DFT results

Q: What does r2SCAN+rVV10 give for the band of the symmetric Ru-O stretch of O bonded to three Ru (one mode per cell) at the reacting site after the step MoO2Cl2 → MoOCl2* + O* on uncovered (0001) face of ruthenium (in-plane cell area of 1.0 nm²) (remark: not checked against measurements; the product may have lower forms)?
A: The out-of-plane IR intensity per cell is 2.1 km/mol.

Task: estimate the RPBE//rev-vdW-DF2 result for *AlCl3F → *AlCl3 + *F on the Al/Rh-terminated RhAl(110) facet (remark: this method puts whole depositions too far uphill).
Answer: Δ_rE for separately adsorbed species 0.42 eV

Task: estimate the rev-vdW-DF2//r2SCAN+rVV10 result for HfI4 adsorbed on a full inhibitor layer of acetic acid (bound by AcOH → C2H3O2* + ½ H2; 6.7 per nm²), less one molecule per cell, on clean (111) facet of Cu (A = 1.48 nm² per cell) (remark: not checked against measurements).
Answer: energy change on adsorption of the intact molecule (negative if bound) -0.58 eV

Task: estimate the PBE0-D3(BJ)//ωB97X-D3(BJ) result for the gas-phase dissociative electron attachment e⁻ + CoCp(CO)(NH3) → CoCp(CO)⁻ + NH3 (remark: not checked against measurements; a ground state's spin is unsure).
Answer: thermochemical threshold at 0 K -0.29 eV

Task: estimate the r2SCAN ΔSCF result for a Ga atom (with a share of the trapped electrons; neighbours O at 1.89, 1.89 and 1.95 Å; nearest metal Zn at 2.53 Å; 1.45 Å from the defect) at an O vacancy (charge 0; the missing O was bonded to 1 In, 1 Ga and 2 Zn; nearest metals Ga at 1.5 Å, Zn at 1.8 Å, In at 2.3 Å, Zn at 2.6 Å and Ga at 3.4 Å) in InGaZnO4 (amorphous, quench rate = 270 K/ps) (remark: not checked against measurements; a learned potential made the glass; the structure isn't a minimum in HSE06; includes a lasting rearrangement of the glass).
Answer: Ga 2p core-level binding energy shift relative to the Ga average in the defect-free film -0.90 eV

Task: estimate the r2SCAN meta-GGA result for the silicon vacancy on the silicon-terminated (111) face of C54-type TiSi2 (ideal cut, with a the shortest axis and c the longest) (remark: not checked against measurements; another, rearranged cut of this plane is lower; the path runs obliquely to this direction).
Answer: Vineyard attempt frequency across [-110] 14 THz and imaginary frequency at the top of the migration barrier across [-110], given as a positive number 2.1 THz

Task: estimate the HSE06 hybrid DFT result for a Si dangling bond (backed by three Si, a centre of the Pb family) with added H near the interface of Si(110) surface covered with SiO2 (at a depth of 0.9 Å in the Si from interface 2) (remark: one site in one model; a lower structure may be missing; this method missed its lab check).
Answer: H binding energy for a Fermi level at the top of the Si valence band, measured from interstitial H lying 7.7 Å into the Si (positive means bound) 1.75 eV, E_b (relative to H_i at 7.7 Å depth in Si, E_F = E_V + E_g/2 of Si, positive if bound) 2.47 eV and binding energy relative to interstitial H at a depth of 7.7 Å in the Si (positive if bound) with the Fermi level at the Si conduction band minimum 2.36 eV

Q: What does HSE06-D3(BJ)//r2SCAN+rVV10 give for the reaction Al(hfac)* + 2 F* → Al vacancy + AlF2(hfac)(g) at a top Al atom (originally bonded to 5 F) on α-AlF3(01-12) at its fivefold site (1.92 nm² cell) (remark: not checked against measurements)?
A: The ΔE_des of the etch product is 5.23 eV.

Task: estimate the ωB97M-V//ωB97X-D3(BJ) result for the gas-phase dissociative ionization e⁻ + BHEt2 → BHEt + C2H5⁺ + 2 e⁻ (remark: not checked against measurements).
Answer: thermochemical threshold at 0 K 12.34 eV

Q: What does r2SCAN+rVV10 give for the etch step (*O)(*Si)(*SiH)SiH + F2(g) → (*O)(*Si)SiHF + *SiHF (F2 breaking the Si-Si dimer bond; O inserted in one of its back bonds) on Si(100)-(2×1), with one H on each dimer atom (1.18 nm² cell)?
A: The zero-point contribution to the reaction energy, referenced to the separated reactants and taken to the product is 0.09 eV.

Q: What does B2GP-PLYP-D3(BJ)//ωB97X-D3(BJ) give for the Cl⁻ + CCl2I⁺ ion-pair channel of gas-phase CCl3I under electron impact (remark: not checked against measurements)?
A: The thermochemical threshold at 0 K is 7.03 eV.

Task: estimate the transition-state theory on rev-vdW-DF2//r2SCAN+rVV10 result for the reaction N-H* + HfCp(NMe2)3 → N-Hf(C5H5)(NMe2)2* + HNMe2 (HfCp(NMe2)3 = (cyclopentadienyl)tris(dimethylamido)hafnium) at a full inhibitor layer of benzenethiol (bound by PhSH + NH2* → C6H5S* + NH3; 3.4 per nm²), less one molecule per cell, on amorphous Si3N4 with 4.3 NH2 and 4.3 NH per 100 Å² of surface (supercell area 1.16 nm², p_gas = 10 Pa) (remark: not checked against measurements; its edge-sharing tetrahedra may be unusually reactive; one patch of a glass that a learned potential made; the slab has a lower form; with estimated vibrations).
Answer: log₁₀ of the net reaction rate per surface site (s⁻¹) at 150 °C, side reactions ignored -19.0, log₁₀ of the net reaction rate per surface site (s⁻¹) at 250 °C, side reactions ignored -16.4 and log₁₀ of the net reaction rate per surface site (s⁻¹) at 350 °C, side reactions ignored -14.7